Simulation summary

* amorphous SiO2 with 4.1 OH groups/nm², C atom (in a molecule with no bond to the surface; bonded to 3 H and Si; one of 2 alike) of intact adsorbed SiMe2(NMe2)2, coverage 0.69 per nm²: r²SCAN on r²SCAN+rVV10 geometries (remark: one small patch, and a learned potential made the glass; the surface is metastable, as it has a lower form) ground-state q_Bader(C) -0.74 e, net Bader charge of the core-ionized carbon atom, core-hole charge included -1.38 e, change in adsorbate Bader electron population from the ground state to the core-hole state (overestimates electron transfer) 0.05, max–min spread in initial-state C 1s chemical shifts among like atoms 0.09 eV
* a-InGaO (In:Ga = 3:1), H atom (neighbours Ga at 1.60 Å (which has 3 O), In at 2.05 Å (5 O); nearest O at 2.74 and 2.77 Å) at an O vacancy holding two H (charge +2; as one H on metal and a hydroxyl; the missing O was bonded to 2 In and 2 Ga; nearest metals Ga at 2.0 Å, In at 2.2 Å, Ga at 2.2 Å, In at 2.7 Å and Ga at 3.4 Å): DFT-r2SCAN (remark: such values missed their lab check, which had only other elements; a learned potential made the glass) NQCC C_Q for ²H 0.083 MHz, EFG asymmetry parameter η 0.17
* Ti-substituted ZrO2 with the tetragonal P42/nmc structure and an Ti cation fraction of 12.5%, clamped to the polar phase's (001) plane at +2% biaxial strain, in its own lowest orientation, one quasi-random Zr28Ti4O64 cell: r²SCAN+rVV10 (remark: the tetragonal cell is distorted, and is tetragonal only on average) effective number of nearest neighbors of Ti 4.6, mean bond length at Ti sites 1.912 Å, effective number of nearest neighbors of Zr 6.1, mean bond length at Zr sites 2.132 Å, effective number of nearest neighbors of O 2.9, mean bond length at O sites 2.097 Å
* cubic CoSi2 (Fm-3m, no. 225), free-standing 1.04 nm diameter [100] nanowire, 36 atoms per repeat, as Co12Si24: RPBE on rescaled r²SCAN geometries DOS at EF 0.446 states/(eV atom)
* β-Si3N4(0001) termination carrying 6.0 NH2 + 6.0 NH per nm², Hf atom (in HfI3; bonded to 3 I, and to 4 N of the surface) of the adsorbed product of the step N-H* + HfI4 → N-HfI3* + HI, coverage 0.67 per nm²: r²SCAN+rVV10 (remark: the product may have lower forms) shortest Hf-I bond distance 2.87 Å, d_max(Hf–I) 3.06 Å, min. Hf-N bond length (to surface) 2.08 Å, max. Hf-N bond length (adsorbate-substrate) 2.50 Å, height above the topmost non-hydrogen atom of the adsorbate-free surface 0.6 Å
* (2×1)-reconstructed Si(100) carrying one H on every dimer atom, etch step (*Si)Si(OH)3 + OH(g) → *Si• + Si(OH)4(g) (OH• breaking the last Si-Si back bond; once the site has reacted with 2 H2O), 1.18 nm² cell: r²SCAN+rVV10 ZPE correction to the reaction energy (separated reactants → separated products) 0.12 eV
* Mo(110)-(2×1) with 0.5 ML of O in threefold hollow sites, Mo atom (in F4Mo; bonded to 4 F, and to 2 O of the surface) of reacted MoF6 (split into F4Mo (on Mo and O) and 2 × F (on Mo)), coverage 0.89 per nm²: RPBE ΔSCF on r²SCAN+rVV10 geometries (remark: not checked against measurements; other products may be lower; less sure for a transition metal in a compound) shift in Mo 3d5/2 core ionisation energy (binding energy plus adsorbate-free surface work function) relative to molybdenum attached to 6 F in MoF6 gas -7.58 eV
* amorphous oxide with a metal composition of In:Ga:Zn = 10:1:1, O atom (bonded to 3 In; 3.52 Å from the defect) at an O vacancy holding one H (charge -1; as H on metal; the missing O was bonded to 4 In; nearest metals In at 1.7 Å, In at 1.9 Å, In at 2.2 Å, In at 3.1 Å and In at 3.7 Å): HSE06 on r²SCAN geometries (remark: such values missed their lab check; a learned potential made the glass; it may ionize in a larger cell; metals trap two of the electrons, and in HSE06 such forms are almost never as stable as charge +1) ¹⁷O QCC (C_Q) 4.83 MHz
* an isolated pair of neutral S and Cr atoms, lowest electronic state found, spin-unrestricted: scalar-relativistic r²SCAN net number of unpaired spins at a separation of 0.2 Å 2, net number of unpaired spins at a separation of 0.25 Å 0.00, net number of unpaired spins at a separation of 0.3 Å 0.00, net number of unpaired spins at a separation of 0.35 Å 0.00, net number of unpaired spins at a separation of 0.4 Å 2, net number of unpaired spins at a separation of 0.45 Å 2
* Cu(111) with adsorbed CH2 and no other surface species or termination layer, coverage 1.14 per nm², intact: vdW-DF2 (remark: the same calculation in r2SCAN+rVV10 missed its lab check) Ead (negative values indicate attraction to the surface) -2.64 eV
* an O vacancy in amorphous In-Ga-Zn oxide (In:Ga:Zn = 1:1:2), 162-atom sample no. 2: DFT-r2SCAN (remark: a learned potential made the glass; not checked against measurements; the RPA puts such levels lower in energy) defect level +2/0 below EC (positive = below the CBM), with each charge state at its minimum-energy site -0.45 eV
* model native oxide of W: a-WO3, 4.1 OH nm⁻², tricarbonyl(2,3-dimethylbutadiene)ruthenium adsorbed, 1.46 nm² cell, gas at 10 Pa: transition-state theory on HSE06-D3(BJ)//r²SCAN+rVV10 (remark: not checked against measurements; one patch of a glass that a learned potential made) log10 of the equilibrium site occupancy (fraction of sites) by the intact molecule at 250 °C, neglecting reactions -8.4
* EI fragmentation SnF4(PH3) + e⁻ → [PH3]⁺ + SnF4 + 2e⁻ (gas phase): ωB97M-V//ωB97X-D3(BJ) (remark: not checked against measurements) reaction threshold energy from thermochemistry at 0 K 10.38 eV
* hexagonal TaSi2: r²SCAN+rVV10//rev-vdW-DF2 ΔfH at T = 298 K within the harmonic approximation -0.485 eV per atom
* one H sitting in an O vacancy of amorphous In-Ga oxide having In:Ga = 2:1, mean over sites: HISS (remark: a learned potential made the glass; not checked against measurements) H incorporation energy per atom in the vacancy, referenced to H2 gas, charge 0 when empty and +1 when filled, Fermi level at the CBM (negative is favorable) -0.51 eV, H incorporation energy per atom in the vacancy, referenced to H2 gas, charge +2 when empty and +1 when filled, Fermi level at the CBM (negative is favorable) -0.37 eV
* the aqueous cleavage of the Si-O bond of SiH2(OSiH3)-OSiH3 (a cluster model of hydrogen silsesquioxane) by F⁻, 3 further explicit waters, etchant at 1 mol/L, associative path: r²SCAN-D4/SMD//B3LYP-D4 (remark: this method missed its lab check) G_rel of the reactant complex (RC) at 25 °C, with the infinitely separated reactants set to zero 42.3 kJ mol⁻¹, free energy of the adduct intermediate relative to the isolated reactants at 25 °C 20.4 kJ mol⁻¹, product-complex free energy at 25 °C, referenced to the free reactants 32.8 kJ mol⁻¹